DFT results

When WZ AsGa ([0001] axis strained uniaxially by +1.5%) is calculated with PW91, the lowest Γ-point phonon frequency excluding acoustic modes (imaginary reported as negative) is 57.61 cm-1. We ran SevenNet-l3i5 (machine-learned potential) on HfNbS8Zr2 in Pmm2, #25 and found that its lowest Γ-point phonon frequency excluding acoustic modes (imaginary reported as negative) is -44.01 cm-1.